First-principles data

1. rhombohedral LiNbO3 (space group R3c, No. 161), indium replacing niobium: r2SCAN with HSE06 band edges (remark: the carriers may be the host's own; a charge may not be stable; a further charge may be stable) highest stable charge state 4 e